Task: estimate the HSE result for InAsTe in Pnma.
Answer: theoretical smallest valence-to-conduction band separation at the same k-point 0.72 eV